{"formula": "TaMoO4", "sg": "I41md", "xc": "r²SCAN", "lattice constant a [Å]": 6.881, "lattice constant c [Å]": 5.780, "density [g/cm³]": 8.274, "mean distance to the nearest neighbour [Å]": 1.984, "shortest distance between two atoms [Å]": 1.936}
{"formula": "Rb2LiAlH6", "sg": "P-3m1, No. 164", "case": "neutral lithium vacancy defect, supercell size: 60 atoms", "xc": "r²SCAN", "net spin moment of the cell [μB]": 1, "largest spin moment on one atom [μB]": 0.061}
{"formula": "Sn5Ge5Si6", "sg": "Cm", "xc": "PET-OMat-S (machine-learned potential)", "bulk modulus [GPa]": 54}
{"formula": "SrAuP(11-20) surface", "sg": "P-6m2, No. 187", "case": "d_slab = 4.3 Å", "xc": "PET-OMat-S (machine-learned potential)", "surface energy [J/m2]": 0.7}
{"formula": "Re2SeTe3", "sg": "P-1, No. 2", "case": "freestanding sheet, 1-layer", "xc": "HSE06+D3", "electron affinity [eV]": 3.6}
{"formula": "MgIrAgIn(110) surface", "sg": "F-43m, No. 216", "case": "d_slab = 4.6 Å", "xc": "PET-OMAD-S (machine-learned potential)", "surface energy [J/m2]": 1.0}
{"formula": "SmOBr(100) surface", "sg": "P4/nmm, No. 129", "case": "d_slab = 5.8 Å", "xc": "GGA-PBEsol", "net moment [μB/atom]": 1.7}
{"formula": "LiCaBi(100) surface", "sg": "Pnma, No. 62", "case": "d_slab = 3.8 Å", "xc": "r²SCAN", "surface energy [J/m2]": 0.6}